Computed values

Task: estimate the DFT (r2SCAN) result for the Sr2CoPtO6(100) surface (space group I4/m) (5.2 Å film) (remark: doubtful).
Answer: surface energy σ 0.87 J/m²

Q: What does DFT (r2SCAN) give for the In_{Al} defect in K2H2AlOF5 (space group Cmcm) (1 in 4)?
A: The substitution energy is 4.73 eV.

Task: estimate the hybrid DFT (HSE06) result for a (101)-oriented film of La2PdGa10 (about 13 Å thick (on the ordered crystal's own axes), with Ge for the outermost Ga).
Answer: work function 4.13 eV

Task: estimate the SevenNet-l3i5 (machine-learned potential) result for CrMoRu6 (space group P-6m2).
Answer: E_form -0.03 eV/atom

Q: What does hybrid DFT (HSE06) give for the V_{O}⁰ defect (site 2 of 3) in Sc6O5 (space group C2/m) (33-atom cell)?
A: The N(E) within ~0.4 eV of EF is 0.405 states/eV per atom.

Q: What does r²SCAN50 give for the As_{P}⁰ defect (site 1 of 3) in Al4GaP3As2 (space group Cm) (30-atom cell)?
A: The calculated max. energy gap near EF is 4.101 eV and the calculated gap between the highest occupied and lowest unoccupied levels is 4.101 eV.

Task: estimate the DFT (r2SCAN) result for the O_{Cl} defect in Tl2ReCl6 (space group Fm-3m) (1 in 24) (remark: not the ground state).
Answer: net spin magnetisation per cell 9 μ_B and maximum atom-resolved spin moment 2.027 μ_B

Q: What does vdW-DF give for the Sb_{Mo} defect (next to 4 S and 2 Se) in MoVS3Se (space group P1) (1 in 4)?
A: The N(E) within ~0.4 eV of EF is 0.563 states/eV per atom.

Q: What does DFT (r2SCAN) give for the Se_{Br} defect (next to 1 Fe) in Cs3FeBr5 (space group I4/mcm) (1 in 20) (remark: doubtful)?
A: The calculated max. energy gap near EF is 1.172 eV.

Q: What does DFT (r2SCAN) give for the K2CdSnS4(001) surface (space group I-42m) (16.8 Å film)?
A: The surface energy σ is 0.85 J/m².

Q: What does PET-OMat-S (machine-learned potential) give for Ge substituting for Cu in 2H-CuAlO2 (space group P63/mmc) (1 in 8)?
A: The substitution energy is 0.89 eV.

Q: What does DFT (LDA) give for the (11-20) surface of Y2NiZnO6 (space group R-3) (5.4 Å film) (remark: doubtful: it includes the strain energy of another functional's geometry)?
A: The surface energy σ is 1.45 J/m².

Task: estimate the hybrid DFT (HSE06) result for the Pb_{Sc} defect (site 2 of 5) in YSc5InN7 (space group R3m) (1 in 15).
Answer: calculated max. energy gap near EF 0.839 eV, calculated gap between the highest occupied and lowest unoccupied levels 0.633 eV, net spin magnetisation per cell 1 μ_B and maximum atom-resolved spin moment 0.214 μ_B

Task: estimate the DFT (r2SCAN) result for LuMn2Ge2 (space group I4/mmm).
Answer: net magnetization 1.00 Bohr magnetons per atom

Q: What does PET-OMAD-S (machine-learned potential) give for the TaNb2C3(100) surface (space group P4/nmm) (6.3 Å film)?
A: The surface energy σ is 3.32 J/m².

Task: estimate the DFT-PBEsol result for a neutral N vacancy (site 3 of 4) in Ga3N2As (space group P3m1) (36-atom cell).
Answer: N(E) within ~0.4 eV of EF 0.196 states/eV per atom

Q: What does DFT-PBEsol give for the O_{N} defect in CoNi2AuN (space group P2/m) (1 in 6)?
A: The lattice parameter a is 3.729 angstrom, the lattice parameter b is 3.817 angstrom, the c is 3.818 angstrom, the ⟨d⟩ from the doped site to its 6 NNs is 1.951 angstrom and the volume change per atom is 0.548 %.

Q: What does DFT (r2SCAN) give for PdNi2Au3Sn6 (space group P-3m1)?
A: The volume per atom is 20.1 Å^3/atom.

Task: estimate the DFT (r2SCAN) result for the Sc6RuCo(100) surface (space group I4/mmm) (8.9 Å film) (remark: doubtful).
Answer: surface energy σ 1.44 J/m²

Task: estimate the r²SCAN+D3(BJ) result for a sheet of Sn2Se3Te (space group Pmn21) (1 layer).
Answer: E_form -0.27 eV/atom

Q: What does r²SCAN+rVV10+SOC give for Sr4YSe5 (space group I4/m)?
A: The N(E) within ~0.4 eV of EF is 0.257 states/eV per atom.

Q: What does MACE-MPA-0 (machine-learned potential) give for Y6In2C (space group Fm-3m)?
A: The polycrystalline shear modulus in the Voigt-Reuss-Hill approximation is 37.97 GPa, the Hill-averaged Young's modulus is 90.81 GPa, the elastic tensor component C11 is 85.58 GPa, the elastic tensor component C12 is 31.81 GPa, the elastic tensor component C44 is 47.86 GPa and the Poisson's ratio (Voigt–Reuss–Hill average) is 0.196.

Q: What does DFT (r2SCAN) give for Ti2TaNb3Mo10 (space group Pmmm)?
A: The calculated band gap Eg is 0.00 eV.

Q: What does DFT (r2SCAN) give for the (10-10) surface of Ti2GaN (space group P63/mmc) (10.3 Å film)?
A: The work function is 3.97 eV.

Task: estimate the DFT (r2SCAN) result for Ta2NiAl3 (space group R-3m).
Answer: N(E) within ~0.4 eV of EF 0.513 states/eV per atom

Task: estimate the TASK result for the V_{Cl}⁰ defect in a sheet of CuC4N2H4Cl2 (26-atom cell) (remark: doubtful).
Answer: ionization energy 3.81 eV

Task: estimate the SCAN result for the Rb2CdO2(010) surface (space group Pbcn) (9.5 Å film).
Answer: ionization energy 3.08 eV

Task: estimate the hybrid DFT (HSE06) result for the V_{As}⁰ defect in AlB2P2As (space group Cmc2_1) (72-atom cell).
Answer: calculated gap between the highest occupied and lowest unoccupied levels 0.000 eV

Q: What does DFT-PBEsol give for the F_{O} defect (6-fold site) in Li3BiO4 (space group P2/c) (6.25% F) (remark: doubtful: the run may have ended in a false, metastable or unconverged electronic or spin state)?
A: The net spin magnetisation per cell is 0.110 μ_B and the maximum atom-resolved spin moment is 0.024 μ_B.

Q: What does DFT-PBEsol give for Se substituting for P (site 1 of 3) in Ce2Fe12P7 (space group P-6) (1 in 14)?
A: The N(E) within ~0.4 eV of EF is 0.990 states/eV per atom, the spin polarization ratio near the Fermi energy is 4.38 %, the net spin magnetisation per cell is 2.291 μ_B and the maximum atom-resolved spin moment is 0.936 μ_B.

Q: What does r²SCAN-L give for MgHfTiO5 (space group Cmc21) (remark: doubtful: it includes the strain energy of another functional's geometry)?
A: The E_form is -3.35 eV/atom.

Q: What does DFT-PBEsol give for the WRuNi2(100) surface (space group I4/mmm) (3.6 Å film)?
A: The surface energy σ is 2.88 J/m².